First-principles data

crystal  space group  system  functional  result
Sr2NbTiO6  P4/mmm  -1.5% biaxial strain in the (001) plane  r²SCAN  density of states N(E) averaged over approximately EF ± 0.2 eV 0.187 states/eV per atom
orthorhombic Mo2W  No. 69  +1% biaxial strain in the (100) plane  PBE  density of states N(E) averaged over approximately EF ± 0.2 eV 0.558 states/eV per atom; mean Fermi speed 7.395 10⁵ m/s; total energy per atom referenced to zero strain 5.013 meV atom⁻¹; average of the two in-plane principal stresses (tension taken as positive) 5.195 GPa